Computed values

crystal & case & functional & remark & result \\
\hline
a-SiO₂ functionalized with OH at 4.1 groups/nm² & C atom (in a molecule with no bond to the surface; bonded to H and 2 C; one of 5 alike) of intact adsorbed benzaldehyde, coverage 0.69 per nm² & HSE06 ΔSCF on r²SCAN+rVV10 geometries & its lab check passed, but had no case like this; one small patch, and a learned potential made the glass; the surface is metastable, as it has a lower form; at best metastable, as a reacted form is lower & core-level C 1s binding energy (from the vacuum level of the adsorbate-free surface, calibrated to one measured line) 290.27 eV \\
bare Ru(0001) & C atom (bonded to 3 H and F) of intact adsorbed CH3F, coverage 0.99 per nm² & RPBE ΔSCF on r²SCAN+rVV10 geometries & its lab check passed, but had no case like this & core-level C 1s binding energy (from the Fermi level, calibrated to one measured line) 286.63 eV \\
clean m-HfO₂(1̄11) & C atom (in C9H17HfN2; bonded to 3 H and N; one of 4 alike) of the adsorbed product of the step HfCp(NMe2)3 → Hf(C5H5)(NMe2)2* + NMe2*, coverage 0.76 per nm² & HSE06 ΔSCF on r²SCAN+rVV10 geometries & its lab check passed, but had no case like this; the product may have lower forms & core-level C 1s binding energy (from the vacuum level of the adsorbate-free surface, calibrated to one measured line) 290.80 eV \\